DFT results

| Compound | Symmetry | Case | Theory | Result |
|---|---|---|---|---|
| Rh2GeSb | Pmc21 | - | PET-OMAD-S (machine-learned potential) | B0 149 GPa |
| rhombohedral LaPd2Si | R-3m | - | MS2 | volume 20 A^3/atom |
| trigonal KRb3Tl4S4 | P3m1 | - | r²SCAN | calculated density 5.070 g cm⁻³; mean nearest-neighbour distance 2.963 Å; a-axis length 8.636 Å; c 6.294 Å; average distance from Rb to its 3 nearest neighbors 3.198 Å; average distance from K to its 3 nearest neighbors 3.075 Å |
| monoclinic GaCl | C2/m | shear strain of +1.2% between the [100] and [010] directions | r²SCAN+D3(BJ) | E_strained − E_unstrained 0.183 meV atom⁻¹; shear component of the stress tensor 0.178 GPa |
| monoclinic Pb6SeSTe4 | C2/m | - | PET-MAD-S 1.6 (machine-learned potential) | B0 43 GPa |
| stannite Cu2CdSnSe4 | I-42m | - | PBEsol | ΔEf -0.3 eV per atom |
| SrHfO3 | R-3 | - | r²SCAN | volume 15 A^3/atom |
| trigonal SrCa2As2 | P-3m1 | -1.2% (0001) biaxial strain | r²SCANh | calculated band gap Eg 2.5 eV |